Simulation summary

rhombohedral Ca4MgSe5 (R-3m) was studied in r2SCAN+rVV10, where its maximum phonon frequency equals 293 cm^-1, its ωLO,max at Γ equals 293 cm^-1, its DOS-weighted average phonon frequency ωav equals 157 cm^-1, its ΘD from the first moment of the phonon DOS equals 302 K, its largest gap in the phonon spectrum equals 0 cm^-1 and its vibrational energy at 0 K equals 29.2 meV/atom.